Computed values

At the GGA-PBEsol level, RhNi3Ag2 in Amm2 shows a formation energy of 0.27 eV per atom. At the GGA-PBEsol level, Au2InBi2 in P21/m shows a volume of 25.7 Å³ per atom. According to MACE-MPA-0+D3(BJ) (machine-learned potential), CaSc2HfO6 in P4/mmm (remark: without LO-TO splitting) has a highest zone-center phonon frequency of 834 cm⁻¹. According to GGA-PBEsol, Ba3WO6 in Fm-3m has a formation energy of -2.62 eV per atom. At the GGA-PBEsol level, CdTiN2 in I-42d (using the ZnTiN2 cell parameters) shows a mean electron effective mass of 0.48 electron masses. According to SevenNet-0 (machine-learned potential), Ru5NiCu4 in P3m1 (remark: without LO-TO splitting) has a highest zone-center phonon frequency of 273 cm⁻¹. At the mBJ level, Cd2Pb2S2SeTe in Amm2 shows a calculated smallest direct gap of 1.675 eV. According to r²SCAN, CsCuF4 in P4/mmm has a volume of 15.7 Å³ per atom. According to optB88-vdW, MnCo2Al in Fm-3m has a volume of 11.4 Å³ per atom. At the SevenNet-0 (machine-learned potential) level, Sr2CdF6 in Cmce shows a bulk modulus of 56 GPa. According to MACE-MPA-0 (machine-learned potential), Sc5SeP4 in R-3m has a shear modulus (Hill average) of 68.00 GPa, a Young's modulus (Hill average) of 162.4 GPa, an elastic constant C11 of 177.0 GPa, an elastic constant C12 of 38.87 GPa, an elastic constant C13 of 51.17 GPa and an elastic constant C33 of 159.2 GPa. At the MACE-MPA-0+D3(BJ) (machine-learned potential) level, C18H8N4O2 in C2/m (external pressure of 1 GPa) (remark: doubtful: it relaxed to a cell whose proportions differ from the given one's by over 8%) shows a lowest optical phonon at the zone centre (negative if imaginary) of 47.95 cm⁻¹. At the MACE-MPA-0 (machine-learned potential) level, Na4SrCS in P-6m2 (remark: doubtful: it relaxed to a cell whose proportions differ from the given one's by over 8%) shows a volume of 24.6 Å³ per atom. According to OFR2, Mo2Al3 in I4/mmm (-1.2% (001) biaxial strain) has a volume of 14.9 Å³ per atom. According to r²SCAN, TaMoCo5Ni in P4/mmm has a lattice constant a of 3.605 Å, a lattice constant c of 7.115 Å, a density of 11.32 g/cm³ and a mean distance to the nearest neighbour of 2.518 Å. According to PET-OMAD-S (machine-learned potential), PbSn2MgS4 in P2/m has a shear modulus (Hill average) of 31.50 GPa, a Young's modulus (Hill average) of 80.74 GPa, a Poisson's ratio (Hill average) of 0.281, a longitudinal speed of sound in a polycrystal of 4.362 km/s, a transverse speed of sound in a polycrystal of 2.406 km/s and an elastic Debye temperature of 281.6 K. At the PET-OMAD-S (machine-learned potential) level, SrMgCr2O8 in I-4m2 shows a volume of 13.3 Å³ per atom. According to HSE, SrPbGe2O6 in Fm-3m (+0.75% uniaxial strain along [111]) has a lattice constant a of 7.648 Å, a density of 7.961 g/cm³, a mean distance to the nearest neighbour of 2.069 Å, a shortest distance from O to its first shell of neighbours of 1.912 Å, a longest distance from O to its first shell of neighbours of 1.912 Å and a mean transverse strain of -0.130 %. According to OFR2, CoCu8 in I4/mmm (remark: doubtful: it includes the strain energy of another functional's geometry) has a formation energy of 0.07 eV per atom. At the PET-OMat-S (machine-learned potential) level, MgTa2S4 in Pnnm shows a lowest optical phonon at the zone centre (negative if imaginary) of 46.83 cm⁻¹. At the GGA-PBEsol level, Cd4ZnSe3STe in C2 (C2 order with 40% unlike pairs) (remark: doubtful: it relaxed to a cell whose proportions differ from the given one's by over 8%) shows an energy relative to the Imm2 order with 40% unlike pairs of -0.506 meV/atom. According to PET-OMAD-S (machine-learned potential), Zn2Si in Fm-3m has a longitudinal speed of sound in a polycrystal of 4.275 km/s, a transverse speed of sound in a polycrystal of 1.312 km/s and an elastic Debye temperature of 175.1 K. According to vdW-DF3-opt2, CaPAsO6 in P312 has a mean electron effective mass of 0.57 electron masses. According to r²SCAN, SrAg2Te2 in P-3m1 has a hole mass (harmonic mean over directions) of 0.266 m_e. According to vdW-DF2, PdAg3Au3In5 in P3m1 has a density of states within about 0.4 eV of the Fermi level of 0.396 states/eV per atom. According to r²SCAN+rVV10, K2CaTa2O7 in I4/mmm (remark: doubtful: it includes the strain energy of another functional's geometry) has a formation energy of -3.04 eV per atom. According to optB88-vdW, InAlAsSb in P4/mmm (using the InGaAsSb cell parameters) has a density of states within about 0.2 eV of the Fermi level of 0.618 states/eV per atom and a mean Fermi velocity of 6.743 10⁵ m/s. At the DFT-LDA level, MgSnO2 in Imma (on the lattice of CdSnO2) shows a calculated smallest direct gap of 1.699 eV. At the PET-OMat-S (machine-learned potential) level, Ga4SbAs3 in P63mc (on the lattice of Ga4SbP3) shows a bulk modulus of 82 GPa. At the DFT-LDA level, MnAl6Ge2 in P-62m shows a density of states within about 0.2 eV of the Fermi level of 0.385 states/eV per atom. According to r²SCAN, Pd2B in Pnnm (+1.5% biaxial strain in the (001) plane) has a density of states within about 0.2 eV of the Fermi level of 0.266 states/eV per atom, an energy relative to the unstrained cell of 4.425 meV/atom and a mean in-plane stress, positive in tension of 3.730 GPa. According to GGA-PBEsol, Hf4NbC4 in I4/m has a density of states within about 0.2 eV of the Fermi level of 0.422 states/eV per atom.